Q: What does r2SCAN give for the 193Ir Mössbauer parameters of Ga4PdIr2Ba (R-3m)?
A: The Ir quadrupole splitting is 0.31 mm/s, the iridium electric field gradient (Vzz) is 2.02 ×10²¹ V/m² and the ηQ(Ir) is 0.00.

Q: What does r2SCAN give for the 197Au Mössbauer parameters of In4AuRh2 (R-3m)?
A: The Au quadrupole splitting is -4.31 mm/s, the gold electric field gradient (Vzz) is -40.6 ×10²¹ V/m² and the ηQ(Au) is 0.00.

Q: What does r2SCAN give for the 193Ir Mössbauer parameters of IrRh5V2 (Amm2)?
A: The Ir quadrupole splitting is 1.21 mm/s, the iridium electric field gradient (Vzz) is 6.93 ×10²¹ V/m² and the ηQ(Ir) is 0.92.

Q: What does r2SCAN give for the 193Ir Mössbauer parameters of IrMg2Y (Cmcm)?
A: The Ir quadrupole splitting is 2.56 mm/s, the iridium electric field gradient (Vzz) is 15.0 ×10²¹ V/m² and the ηQ(Ir) is 0.82.